barium titanate (001) surface [C2/c, #15], slab thickness = 8.9 Å
functional: DFT-HSE06
ionization energy: 6.50 eV

titanium ruthenium phosphide (TiRu₃P₂) [Pmc2₁, #26]
functional: r²SCAN+D3(BJ)-ATM
volume: 13.3 Å³/atom

Fe1 Sb1 Te1 (001) surface [P2₁/c, #14], slab thickness = 11.7 Å
functional: DFT-PBEsol
mean distance to the nearest neighbour: 2.459 Å
distance between the film's outermost nuclei: 9.875 Å
shortest distance between two atoms: 2.396 Å

MgZrRhNi [F-43m], neutral Rh-on-Zr antisite, 32-atom cell
functional: DFT-PBEsol
density of states within about 0.4 eV of the Fermi level: 0.681 states/eV per atom

TaWO4 [Pmn21], (100) surface, 4.1 Å film
functional: DFT-PBEsol
work function: 3.16 eV

yttrium scandium germanide (Y₂ScGe₂) [P4/mbm, #127]
functional: SevenNet-0 (machine-learned potential)
remark: without LO-TO splitting
top optical phonon: 159 cm-1

MoRu₃Al₂ intermetallic [Cmmm, #65]
functional: r²SCAN+rVV10
remark: doubtful: it includes the strain energy of another functional's geometry
energy of formation: -0.56 eV/atom

iron rhodium antimonide (Fe₃RhSb₈) [P2/m, #10]
functional: DFT-r2SCAN
density of states within about 0.4 eV of the Fermi level: 0.434 states/eV per atom
spin polarisation near the Fermi level: -39.27 %
largest spin moment on one atom: 1.433 μB

YNi5B2 [Immm], Zr substituting for Y, 1 in 4
functional: DFT-PBEsol
substitution energy: -0.09 eV

titanium iridium germanide (Ti₂IrGe₂) [P4/mnc, #128], neutral interstitial H atom (Hᵢ), supercell size: 40 atoms
functional: DFT (LDA)
density of states within about 0.4 eV of the Fermi level: 0.681 states/eV per atom

Nb₃MoCo₈ intermetallic [P3m1, #156]
functional: DFT (LDA)
remark: doubtful: it includes the strain energy of another functional's geometry
energy of formation: -0.13 eV/atom

Br1 Ca2 Fe1 O3 [P4/nmm, #129], isolated sheet, number of layers: 2
functional: r²SCAN+D3(BJ)
remark: not the ground state
mean distance to the nearest neighbour: 2.188 Å
height between the outermost atoms: 26.71 Å
mean spacing of the layers: 14.70 Å

CdI2-type vanadium(II) bromide, isolated sheet, 1-layer-thick film
functional: LDA (VWN)
remark: not the ground state
largest spin moment on one atom: 2.599 μB

Mg3Ga [R-3m]
functional: DFT-PBEsol
computed band gap: 0.00 eV

Au₂AgZn intermetallic, (110)-oriented film, t ≈ 10 Å, outermost Ag atoms replaced with In
functional: DFT-HSE06
remark: doubtful
density of states within about 0.2 eV of the Fermi level: 0.262 states/eV per atom

YPd₂Zn₄ intermetallic [P4₂/mnm, #136], (100)-oriented surface, slab thickness = 7.3 Å
functional: DFT-r2SCAN
surface energy: 1.54 J/m2

barium strontium sulfide (Ba₂SrS₃) [P-3m1, #164], (10-10)-oriented surface, slab thickness = 3.8 Å
functional: AM05
surface energy: 0.81 J/m2

YZn₁₂ intermetallic [C2/m, #12], Ga substitutional on Zn (GaZn) (site 3 of 3), 1/24 substitution
functional: DFT-HSE06
density of states within about 0.4 eV of the Fermi level: 0.188 states/eV per atom

C1 Hf1 N1 Nb1 (11-20) surface [P3m1, #156], slab thickness = 7.8 Å
functional: DFT-PBEsol
work function: 4.00 eV

Ca₂ScCu₉ intermetallic [C2/m, #12], (100)-oriented surface, slab thickness = 8.2 Å
functional: vdW-DF2
remark: doubtful: it includes the strain energy of another functional's geometry
surface energy: 0.61 J/m2

Bi1 Sb2 Te4 [R-3m, #166], neutral Te monovacancy (VTe) (6-fold site), supercell size: 28 atoms
functional: r²SCAN+D3(BJ)
mean outward shift of the defect site's first shell of neighbours: -0.558 Å
largest shift of a host atom: 2.862 Å

cubic zirconium carbide, F substitutional on C (FC), 1/16 substitution
functional: DFT-r2SCAN
density of states within about 0.4 eV of the Fermi level: 0.200 states/eV per atom

Ca2NiZn7 [C222], Ag substituting for Zn (site 2 of 5), 1 in 21
functional: MS0
remark: doubtful
density of states within about 0.4 eV of the Fermi level: 0.445 states/eV per atom

lanthanum yttrium nitride (LaY₅N₆) [C2/m, #12], Sr substitutional on Y (SrY) (site 2 of 3), 1/20 substitution
functional: vdW-DF2
remark: doubtful: it includes the strain energy of another functional's geometry
substitution energy: 2.79 eV